## slab model of the tetragonal ZrO2 (101) surface (P42/nmc, free-standing, 5 cation layers), Miller indices referred to a 3.6 × 3.6 × 5.2 Å cell, NH substituted for O, 4 per 45 Å² surface cell on each side
one-shot HSE06 on r²SCAN+rVV10 orbitals and geometries results
remark: this method missed its lab check; sensitive to the arrangement of H; the k-mesh can miss a band edge
ionisation energy (from the bulk band edge, face with the higher vacuum level): 6.71 eV
ionisation energy (from the bulk band edge, face with the lower vacuum level): 6.64 eV

## free-standing GeO2 in the rutile structure (P42/mnm, (100) slab, thickness = 6 cation layers), 2 by 2 cell, each surface having taken up 5 H2O for every 51 Å²
one-shot HSE06 on r²SCAN+rVV10 orbitals and geometries results
remark: not checked against measurements; some molecules are loosely bound and turn easily; sensitive to the arrangement of H; the k-mesh can miss a band edge
ionisation energy (mean of both faces): 7.55 eV
electron affinity (mean of both faces): 3.40 eV
calculated band gap (counting any surface states): 4.15 eV

## slab model of the orthorhombic Pca21 Hf0.5Zr0.5O2 (101) surface (free-standing, 8 cation layers), [001] polar axis, layer-by-layer Hf/Zr ordering, peroxide-type O adsorption on both faces (1 added O per face per 37 Å²)
r²SCAN+rVV10 results
remark: the same calculation in HSE06 missed its lab check; it may have no barrier to the lower form; only metastable; the k-mesh can miss a band edge
ionisation energy (from the bulk band edge, polarization's positive face): 6.29 eV
ionisation energy (from the bulk band edge, polarization's negative face): 8.51 eV

## slab model of the orthorhombic Pca21 ZrO2 (001) surface (free-standing, 6 cation layers), polarization along the c axis, 1×2 cell, 2 added OH⁻ ions on the positive face and 2 added H⁺ ions on the negative face, 1 Y_Zr with 1 H_i in the 53 Å² cell, dopants in the outer cation layer of the positive polar surface
r²SCAN+rVV10 results
remark: not checked against measurements; includes a lasting rearrangement of the host; sensitive to the arrangement of H; the k-mesh can miss a band edge
ionisation energy (polarization's positive face): 6.25 eV
ionisation energy (polarization's negative face): 5.83 eV
electron affinity (polarization's positive face): 2.12 eV
electron affinity (polarization's negative face): 1.70 eV
calculated band gap (counting any surface states): 4.13 eV